Calculated properties

Crystal, Space group, System, Functional, Remark, Result
wurtzite GaN, "P6_3mc, #186", "Ag_i, charge +2, spin 1/2, about Cs symmetry, nucleus: N with 4 Ga at 1.94 to 1.95 Å, 2.76 Å from the atom with the most spin", DD-PBE0 on HSE06 geometries, -, isotropic part of the nitrogen-14 hyperfine tensor 6.77 MHz; ¹⁴N dipolar HFCC A_dip (A∥ = A_iso + 2A_dip) 3.29 MHz; e²Qq/h (¹⁴N) 0.25 MHz; Voronoi spin population of the atom 0.060 electrons
"Si0.5Ge0.5(100)-(2×1), with one H on each dimer atom, then modified (added O: 3.3 per nm²)", -, "recoil ejection of SiO2 from the surface, kick along the outward normal to the group SiO2 as a whole with ligands that it shared with its neighbours, which has 1 Si-Ge, 1 Si-O and 2 O-Si bonds to the surface and whose Si lies 2.69 Å below the highest atom, 1.22 nm² cell at 0 K, one trajectory after a recoil of 16.15 eV", r²SCAN molecular dynamics, -, SiO exit angle relative to the normal as it clears the surface 55 °; E∥ of SiO as it clears the surface 1.28 eV; kinetic energy of the SiO group about its centre of mass as it comes free 0.70 eV; substrate kinetic energy as SiO escapes from the surface 2.72 eV; displacement of the most displaced slab atom as the departing SiO clears the surface 1.50 Å
an extra Mo atom in amorphous Ga2O3, -, Fermi level at mid-gap, HSE06 on r²SCAN geometries, not checked against measurements; a learned potential made the glass; a higher charge may be more stable; charge or spin leaves the guest in some cells; an electronic state is unsure; this method may prefer other sites, equilibrium charge state 5 e
(01-12)-oriented InF3 surface, -, "reaction In(OiPr)2* + F* + iPrOH(g) → In(OiPr)3* + HF(g) at a top In atom (originally bonded to 6 F), A = 1.17 nm² per surface cell", RPBE//r²SCAN+rVV10, not checked against measurements; a state may be metastable, reaction energy of the ligand's uptake 1.36 eV
aqueous cleavage of the Si-H bond of SiH2(NH2)-H (a cluster model of hydrogen-rich nitride or polysilazane) by water, -, "3 additional explicit water molecules, pure water, associative mechanism", LC-ωPBE-D3(BJ)/SMD//B3LYP-D4, "this method missed its lab check; the change with temperature is unreliable; probably overstates the barrier, as another protonated group would leave first", log10 of the Eyring rate constant per bond (s⁻¹) in pure water at 80 °C -2.1; log10 of the Eyring rate constant per bond (s⁻¹) in pure water at 160 °C 0.0
rutile GeO2, "P4_2/mnm, #136", "Sb_Ge-Vac_O complex, most stable geometry for each charge state", DD-r²SCAN, the pair may not be bound; not checked against measurements, "E(+/3+) - E_VBM 1.81 eV; pressure coefficient of the energy separation from the VBM up to the (+3/+1) level -11 meV/GPa; d(EC − ET)/dp, +3/+1 level 63 meV/GPa"
"Hf-substituted rutile GeO2 (P42/mnm) ([Hf] = 7.5×10²⁰ cm⁻³, 2.08% of Ge sites)", -, "periodically repeated neutral dopants, lattice constants fixed at the undoped r2SCAN values, no SOC", DFT (r2SCAN), not checked against measurements, "doped-to-undoped conduction band velocity ratio at the filling level for one electron per dopant, corrected for supercell band folding 0.99; unfolded CB spectral weight at EF assuming 1 e⁻ per dopant 97 %; projection of the conduction band onto Hf atoms at the Fermi energy for one electron per dopant atom 0.2 %; projected weight of the undoped conduction band on the atom to be replaced, at the level one electron per dopant would reach 1.2 %"
In0.5Ga0.5As(110) (clean surface), -, "etch step *AsH2 + *AsH → *As + AsH3(g) (AsH3 forming from AsH2 and a neighbouring AsH; once the site has reacted with 3 HCl), 1.46 nm² slab model", r²SCAN+rVV10, the alloy is an ordered stand-in; the saddle covers only a later part of the step, As-H distance at the transition state (a bond that the reaction forms) 1.89 Å; scissile As–H bond length in the transition structure 1.79 Å; scissile As–Ga bond length in the transition structure 2.57 Å; scissile As–In bond length in the transition structure 3.50 Å; lower bound for the imaginary wavenumber at the transition state 766 cm^-1
"aqueous conversion of [Cd(CH2N5)2(H2O)4] (distorted octahedral, singlet, ligand bound by 2 ring N) to [Cd(CH2N5)2(H2O)3] (trigonal bipyramidal, singlet, ligand bound by 2 ring N)", -, "balanced by liquid water; ligand, in any protonation state: 5-aminotetrazolate", ωB97M-V/SMD//B3LYP-D4 with no outer waters, not checked against measurements, "standard Gibbs energy change (ΔG°, 25 °C) -2.1 kJ/mol"
amorphous Ga-Zn oxide (Ga:Zn = 1:5), -, "Zn atom (bonded to 4 O at 1.93 to 2.01 Å), defect-free, quenched sample 3", DFT (r2SCAN), such values missed their lab check; a learned potential made the glass, ⁶⁷Zn quadrupole coupling constant (C_Q) 15.5 MHz; electric field gradient asymmetry parameter 0.38
amorphous In-Zn mixed oxide with a molar In-to-Zn ratio of 2:1, -, "O atom (bonded to 4 In; 3.17 Å from the defect) at interstitial H (charge +1; as a hydroxyl; nearest metals In at 2.6 Å, In at 2.7 Å, In at 2.8 Å, In at 2.9 Å and In at 3.0 Å)", DFT (r2SCAN), such values missed their lab check; a learned potential made the glass, ¹⁷O QCC (C_Q) -2.36 MHz; electric field gradient asymmetry parameter 0.52
amorphous oxide with a metal composition of In:Ga:Zn = 1:1:2, -, "Zn atom (bonded to 3 O; to 4 O without the defect; 1.72 Å from the defect) (the lower in shift of 2 such) at an O vacancy (charge 0; the missing O was bonded to 1 Ga and 3 Zn; nearest metals Ga at 1.4 Å, Zn at 1.7 Å, Zn at 1.7 Å, Zn at 2.3 Å and Zn at 3.3 Å)", DFT (r2SCAN), not checked against measurements; a learned potential made the glass; with the core hole its sign may differ, initial-state contribution to the Zn 1s binding energy shift from the average over Zn atoms in the defect-free film 0.67 eV; initial-state zinc 1s core-electron binding energy minus that of the same atom without the defect 0.82 eV
amorphous oxide with a metal composition of In:Ga:Zn = 4:1:1, -, "In atom (bonded to 6 O; 2.79 Å from the defect) at interstitial H (charge +1; as a hydroxyl; nearest metals Ga at 2.7 Å, Ga at 2.7 Å, In at 2.8 Å, In at 2.8 Å and In at 3.0 Å)", LAK on r²SCAN geometries, "such values missed their lab check, which had only other elements; a learned potential made the glass", quadrupole coupling constant C_Q of ¹¹⁵In 236 MHz
Al(C2H5)Cl2* → Al(C2H5)Cl* + Cl* on Al/Cu-terminated η2-CuAl(001) (axes b < c < a), -, -, r²SCAN+rVV10//rev-vdW-DF2, this method puts whole depositions too far uphill, "reaction energy relative to isolated adsorbed species, without coadsorbate interactions 0.39 eV"
Hf1 O4 Si1, "I4_1/amd, #141", "N_O-N_O complex, q = -1, S = 1/2, approximately C1 symmetry", DD-PBE0 on HSE06 geometries, this charge is never the stable one, total spin-up minus spin-down population of the Hf atoms -0.01 electrons; total spin-up minus spin-down population of the N atoms 0.91 electrons; total spin-up minus spin-down population of the O atoms 0.08 electrons; total spin-up minus spin-down population of the Si atoms 0.01 electrons
amorphous In-Zn mixed oxide with a molar In-to-Zn ratio of 5:1, -, "O atom (bonded to 2 In and 2 Zn; 3.55 Å from the defect) at an O vacancy holding two H (charge +2; as one H on metal and a hydroxyl; the missing O was bonded to 3 In; nearest metals In at 2.0 Å, In at 2.1 Å, In at 2.3 Å, Zn at 3.4 Å and In at 3.6 Å)", DFT (r2SCAN), such values missed their lab check; a learned potential made the glass, ¹⁷O QCC (C_Q) 2.89 MHz; electric field gradient asymmetry parameter 0.38